We ran r2SCAN meta-GGA on the B2Fe5Ge(102) surface (space group I4/mcm) and found that its γ_surf is 2.06 J/m².